monoclinic AgSrO2 [C2/m, No. 12], +2.4% uniaxial strain along [001] / SOGGA11-X / calculated lowest direct bandgap: 3.426 eV
orthorhombic rubidium hydrosulfide [Cmcm, No. 63], +2% biaxial strain in the (001) plane, other dimensions held / r2SCAN meta-GGA / calculated lowest direct bandgap: 3.533 eV
rhombohedral Bi2PbS4 [R-3m, No. 166] / r2SCAN+rVV10 / calculated lowest direct bandgap: 1.063 eV
rhombohedral Zn3CdBe3Te7 [R3m, No. 160] / HSE06 hybrid DFT / calculated lowest direct bandgap: 2.271 eV
trigonal InYN2 [P3m1, No. 156] / DFT (PBEsol) / calculated lowest direct bandgap: 0.758 eV
In2Al3P5 [I-4m2], at 1 GPa / HSE06 hybrid DFT / calculated lowest direct bandgap: 2.296 eV
monoclinic SnZnCu2S2Se2 [C2, No. 5] / HISS / calculated lowest direct bandgap: 1.547 eV / hole effective mass m_h* harmonically averaged over directions: 0.370 m₀
trigonal VBaAsO6 [P312, No. 149] / HSE06 hybrid DFT / calculated lowest direct bandgap: 2.928 eV